Computed values

crystal & case & method & remark & NQCC C_Q for ¹⁷O [MHz] \\
\hline
amorphous InGaZnO4 of low density (5.24 g/cm³) & O atom (bonded to 2 In and 1 Ga; 2.73 Å from the defect) at an O vacancy holding two H (charge 0; as two H on metals; the missing O was bonded to 1 In, 1 Ga and 1 Zn; nearest metals Ga at 1.7 Å, Zn at 1.8 Å, In at 2.7 Å, Zn at 2.8 Å and In at 3.5 Å) & LAK on r2SCAN geometries & such values missed their lab check; a learned potential made the glass & 4.24 \\